Computed values

Compound & System & Method & Remark & Transition level above valence band of GaAs (-1/-2) [eV] \\
\hline
As vacancy with extra H near the Ga-terminated GaAs(001)/Al$_2$O$_3$ interface & 1.7 Å into the GaAs from interface 1, the upper cation-terminated (001) face of GaAs against Al2O3 & HISS & one site in one model; a metastable level in HSE06; includes a wider rearrangement of the stack; its depth differs with its charge; the same calculation in HSE06 missed its lab check & 1.05 \\